Calculated properties

wurtzite GaN (P63mc), Mn on Ga's site next to Sn on Ga's site, charge 0, spin 5/2, about C1 symmetry, nucleus: Mn with 4 N at 2.05 to 2.09 Å, part of the defect and with the most spin; r²SCAN on HSE06 geometries (remark: not checked against measurements); quadrupole coupling eQVzz/h of ⁵⁵Mn: 15.8 MHz